bare β-Si3N4(0001), surface Si atom (bonded to 3 N, and to Cl of the adsorbate; 0.3 Å below the adsorbate-free surface's top heavy atom; Si-N 1.61 to 1.75 Å, Si-adsorbate Cl 2.24 Å; one of 2 alike) beside intact adsorbed TaCl5, coverage 0.67 per nm² by PBEsol ΔSCF on r2SCAN+rVV10 geometries (remark: its lab check passed, but had no case like this; the surface is metastable, as it has a lower form; partly dissociated, with a bond stretched by over 18%) → core-level Si 2p3/2 binding energy (from the vacuum level of the adsorbate-free surface, calibrated to one measured line) 106.89 eV, core-level Si 2p3/2 binding-energy shift (relative to the substrate's own line) 0.16 eV